First-principles data

hydroxylated (-111) face of monoclinic-phase HfO2 bearing 2.3 terminal and 2.3 bridging OH groups per square nanometer, surface O atom (bonded to 2 Hf, and to S of the adsorbate; accepting an H bond from O; 0.5 Å below the adsorbate-free surface's top heavy atom) beside reacted SF4 (split into F3S (on O) and F (on Hf)), θ = 0.76 nm⁻² by r²SCAN on r²SCAN+rVV10 geometries (remark: other products may be lower) → ground-state Bader charge of O -1.23 e, net Bader charge of the core-ionized oxygen atom, core-hole charge included -0.75 e
zincblende gallium phosphide in F-43m, O-vacancy pair (O(P)–V(Ga)), charge 0, spin 1, about C3v symmetry, nucleus: Ga with 4 P at 2.36 to 2.37 Å, 4.6 Å from the atom with the most spin, mean of 6 alike by DD-PBE0 on HSE06 geometries (remark: the isotropic part lacks core polarization) → A_iso(⁶⁹Ga) -4.37 MHz, Ga-69 dipolar hyperfine constant A_dip (A∥ = A_iso + 2A_dip) -0.12 MHz
the gas-phase protolysis SiH(CH3)(NH2)2 + NH3 → SiH(NH2)3 + CH4 by transition-state theory with Eckart tunneling on ωB97M-V//ωB97X-D3(BJ) (remark: this method missed its lab check on rates) → log10 of the high-pressure-limit rate constant (cm³ molecule⁻¹ s⁻¹) at 100 °C -37.6, log10 of the high-pressure-limit rate constant (cm³ molecule⁻¹ s⁻¹) at 200 °C -32.9, log10 of the high-pressure-limit rate constant (cm³ molecule⁻¹ s⁻¹) at 300 °C -29.7, log10 of the high-pressure-limit rate constant (cm³ molecule⁻¹ s⁻¹) at 400 °C -27.4
amorphous indium gallium zinc oxide with an atomic ratio of In:Ga:Zn = 4:2:3, Zn atom (bonded to 5 O; 3.15 Å from the defect) at an O vacancy holding one H (charge -1; as H on metal; the missing O was bonded to 3 In and 1 Zn; nearest metals In at 2.0 Å, In at 2.0 Å, Zn at 2.3 Å, In at 2.7 Å and Zn at 3.2 Å) by r2SCAN (remark: such values missed their lab check; a learned potential made the glass; it may ionize in a larger cell; metals trap two of the electrons, and in HSE06 such forms are almost never as stable as charge +1; the sign means little, as η is near 1) → ⁶⁷Zn quadrupolar coupling constant C_Q 13.9 MHz, η (EFG) 0.96
bare Ag(111) surface, ordered monolayer of the sulfonic acid C10H5F17O3S (R-SO3H → RSO3* + ½ H2, R = 1H,1H,2H,2H-perfluorodecyl), molecules packed at 2.32 per nm², 1 to a cell by rev-vdW-DF2 (remark: this kind of calculation missed its lab check; such changes were mostly too negative) → work function change upon coating 0.82 eV
amorphous In-Zn oxide (In:Zn = 2:1), In atom (bonded to 5 O; 3.29 Å from the defect) at interstitial H (charge -1; as H on metal; nearest metals Zn at 1.6 Å, Zn at 2.4 Å, In at 2.7 Å, In at 3.3 Å and In at 3.4 Å) by r2SCAN (remark: such values missed their lab check, which had only other elements; a learned potential made the glass; usually not the lowest form at this charge) → QCC C_Q for In-115 202 MHz, η (EFG) 0.13
gaseous TiCl4(thf)⁺, doublet, cation of: tetrachloro(tetrahydrofuran)titanium by ωB97X-D3(BJ) → max. bond angle Cl-Ti-O 152 degrees
regular Si-O bond near the interface of SiO2 on the polar faces of Al0.25Ga0.75N, 1.6 Å into the amorphous SiO2 from interface 1, the metal face, (0001), of Al0.25Ga0.75N against SiO2, total charge 0, reaction: Si-O + H2O → Si-OH + H-O by r²SCAN + harmonic transition-state theory (remark: one path at one site in one model; may include a change elsewhere in the stack; only H's modes are counted, with one too many at the saddle; no tunnelling; not checked against measurements) → hydrogen/deuterium rate ratio of the forward reaction at 125 °C 0.8, hydrogen/deuterium rate ratio of the forward reaction at 400 °C 0.8, reverse-rate isotope ratio, H over D, at T = 125 °C 0.9, reverse-rate isotope ratio, H over D, at T = 400 °C 1.0
bare Rh(111), ordered monolayer of the phosphonic acid C12H24F3O3P (R-PO(OH)2 → RPO3H* + ½ H2, R = 12,12,12-trifluorododecyl) by r²SCAN+rVV10 on rev-vdW-DF2 geometries (remark: this kind of calculation missed its lab check) → optimal packing density among 3.22, 4.02 and 4.6 (lowest energy per molecule) 4.02 molecules/nm²
ordered In0.5Ga0.5As, struck As lattice atom, CuAu-ordered zinc blende lattice, site with 2 Ga and 2 In neighbours, 144-atom simulation cell at 0 K, 10.9 eV recoil launched along [-1 0.89 0.53], 12° from the nearest bond direction, its line passing 0.5 Å from the Ga atom 2.4 Å in front, single trajectory by r²SCAN molecular dynamics → recoil atom displacement after 7.3 fs 0.38 angstrom, recoil atom displacement after 9.52 fs 0.49 angstrom, recoil atom displacement after 11.85 fs 0.60 angstrom, recoil atom displacement after 20.59 fs 0.91 angstrom, recoil atom displacement after 27.65 fs 1.01 angstrom, recoil atom displacement after 40.87 fs 1.05 angstrom
bilayer of H-MoSTe (S-Mo-Te from the bottom) on H-MoSTe (Te-Mo-S from the bottom) midway between AbA BcB and AbA CaC stacking, stacking order: bottom → top, anions: uppercase by LDA (remark: not checked against measurements; rough, as the gap is nearly or fully closed) → energy measured from that of the AbA BcB registry 22.49 meV per unit cell, vertical separation between the closest atomic planes of neighboring layers 2.908 angstrom
aqueous cleavage of the Si-Si bond of SiF3-SiH2BH3⁻ (a cluster model of boron-doped silicon) by F⁻, 3 extra explicit H2O, [etchant] = 1 M, associative pathway by LC-ωPBE-D3(BJ)/SMD//B3LYP-D4 (remark: this method missed its lab check; continuum solvation is poor at so high a charge) → Gibbs free energy of association of the separated reactants into the reactant complex at 25 °C 43.4 kJ mol⁻¹, free energy of the adduct intermediate relative to the isolated reactants at 25 °C 21.6 kJ mol⁻¹, Gibbs energy of the second transition state relative to the separated reactants (Si-O forms, Si-Si breaks and H transfer, 25 °C) 139.1 kJ/mol, ΔG(separated reactants → product complex) at 25 °C -91.4 kJ mol⁻¹
atomic Al adsorbed on Al/Rh-terminated RhAl(110) precovered with 5.9 P per nm², 1.01 nm² of surface per periodic cell by RPBE//rev-vdW-DF2 (remark: the same calculation in rev-vdW-DF2 missed its lab check on clean surfaces; the surface itself rearranges) → ΔE_form vs. Al(s) -0.54 eV, adsorption energy difference from the bare surface (positive if weaker) -0.18 eV
shorted capacitor of monoclinic (P21/c) Hf0.5Zr0.5O2 (001) between Ni(001) electrodes, 8 cation planes thick, ordered alloy, clamped to the polar phase's lattice, twofold axis a along the polar phase's long axis, fcc Ni strained to fit the film, abrupt single-domain model by PBEsol with a finer k-mesh on r²SCAN+rVV10 geometries (remark: the same calculation in HSE06 missed its lab check) → electron injection barrier (average of top and bottom contacts) 1.06 eV, valence band offset to the electrode Fermi level, averaged over both interfaces 2.73 eV
tungsten in Im-3m, substitutional Ar on the W site at the 1/2⟨111⟩ screw dislocation, dislocation with b = 1/2⟨111⟩ lying along ⟨111⟩, defect–image distance 8.2 Å along the line by RPBE on PBEsol geometries (remark: the same calculation in r2SCAN missed its lab check) → binding energy to the dislocation (positive = attractive) 1.51 eV
gas-phase reaction Ru(C2H5)Cp(CO) + Si(NH2)(OSiH3)3 → RuH(NHSi(OSiH3)3)(C2H5)Cp(CO), second reactant: a molecular model of an amino group on oxide; surface modeled: silicon oxynitride by transition-state theory with Eckart tunneling on ωB97M-V//ωB97X-D3(BJ) (remark: not checked against measurements) → log10 of the high-pressure-limit rate constant (cm³ molecule⁻¹ s⁻¹) at 100 °C -26.9, log10 of the high-pressure-limit rate constant (cm³ molecule⁻¹ s⁻¹) at 200 °C -25.0, log10 of the high-pressure-limit rate constant (cm³ molecule⁻¹ s⁻¹) at 300 °C -23.7, log10 of the high-pressure-limit rate constant (cm³ molecule⁻¹ s⁻¹) at 400 °C -22.7
dititanium nitride in P4_2/mnm, Sb on the Ti site by r2SCAN → Sb magnetic moment 0 Bohr magnetons, relaxation volume ΔV_rel 7.2 Å³, closest Sb-N contact 2.22 angstrom
Si in Fd-3m, Rh on Si's site at the Frank partial of vacancy type, Burgers vector 1/3⟨111⟩, line along ⟨110⟩, fault plane (111), core structure: 5/7 ring, with every atom fourfold, one defect per 15.4 Å of line by HSE06 on r²SCAN geometries (remark: not checked against measurements) → equilibrium charge state q at the dislocation core for EF = E_VBM + Eg/2 0.00 e, stable q (bulk site, EF − EV = Eg/2) 1 e, core-site defect level (+1/0) above bulk Ev 0.35 eV, core-site defect level (0/-1) above bulk Ev 0.74 eV, Fermi level above the bulk VBM at which the defect in the bulk changes between charge states +1 and 0 0.59 eV, Fermi level above the bulk VBM at which the defect in the bulk changes between charge states 0 and -1 0.88 eV
clean TiN(100), reaction AlMe2Cl → AlMeCl* + Me* (dissociative adsorption), cell cross-section 1.16 nm² parallel to the surface by rev-vdW-DF2//r²SCAN+rVV10 (remark: not checked against measurements; its electronic state is in doubt) → reactant adsorption energy (negative if bound) -2.04 eV, reaction energy relative to the separated reactants -0.25 eV, reaction energy relative to the separated reactants, product at the best site found -0.76 eV
V_O near the a-Al2O3/1L-MoS2 interface, 2.8 Å from interface 2 in a-Al2O3, coordinated by 3 Al by HSE06+D3(BJ) (remark: one site in one model) → total spin magnetic moment (q = +2) 0.00 Bohr magnetons, nearest Al–Al spacing across the vacancy for q = +2 3.20 angstrom
(0001)-oriented LaF3 surface, reaction La* + F* + NH3(g) → La(NH2)* + HF(g) at a top La atom (originally bonded to 9 F), simulation cell with a 1.33 nm² cross-section parallel to the surface by ωB97M-V//r²SCAN+rVV10 (remark: not checked against measurements) → reaction energy for uptake of the ligand 1.51 eV
β-Si3N4(0001) surface with 6.0 NH2 and 6.0 NH groups per nm², etch step (*N)2TiF2 + HF(g) + H2O(g) → (*N)TiF3 + *NH + H2O(g) (HF breaking the Ti-N back bond, with H2O as the proton's relay; once the site has reacted with 1 HF; Ti in place of the reacting Si atom; the site also has a dative bond to *NH2), simulation cell with a 1.50 nm² cross-section parallel to the surface by r²SCAN+rVV10 (remark: not checked against measurements; a proton is already shared or passed in the adsorbed state) → ΔEco-ads of the two molecules prior to reaction (negative means binding) -1.49 eV
F-43m SiGe host with beryllium incorporated at 1.56% of the germanium lattice positions (3.7×10²⁰ cm⁻³), ordered alloy supercell, periodic charge-neutral doping, pristine r2SCAN lattice constants, SOC not included by LAK on r²SCAN geometries (remark: the same calculation in HSE06 missed its lab check) → hole Drude effective mass 0.349 mₑ, bare plasma frequency ωp 1.70 eV
perovskite-phase SrHfO3 with C occupying 1 of the Hf sites in 8 formula units, unstressed, P1 symmetry, axes ordered a ≤ b ≤ c (pseudocubic) by LDA (remark: not checked against measurements; includes local shifts around the defects) → site-averaged Hf polar displacement δa 0.035 angstrom, b component of the average Hf polar displacement 0.026 angstrom, mean Hf polar displacement ⟨uc⟩ 0.048 angstrom, ionic polarisation using formal charges 24.0 μC/cm²